Simulation summary

1. low-density amorphous InGaZnO$_4$ (4.75 g/cm³), In atom (bonded to 5 O; 3.83 Å from the defect) at an O vacancy holding two H (charge +2; as one H on metal and a hydroxyl; the missing O was bonded to 1 In and 3 Zn; nearest metals Zn at 1.9 Å, In at 1.9 Å, Zn at 2.0 Å, Zn at 3.1 Å and Zn at 3.2 Å): HSE06 on r²SCAN geometries (remark: such values missed their lab check, which had only other elements; a learned potential made the glass) C_Q (e²qQ/h) of ¹¹⁵In -102 MHz